Within DFT (PBEsol), a slab cut parallel to the (100) plane of AuRbS (~10 Å thick, outermost Au replaced by Tl) (remark: doubtful: the gap is so narrow that the bands may be crossed or inverted) is found to have a calculated minimum vertical band gap of 0.368 eV.

the Ge3Si(11-20) surface (P3m1) (H-terminated 11.9 Å slab) was studied in DFT (PBE), where its valence band maximum below the vacuum level equals 4.4 eV.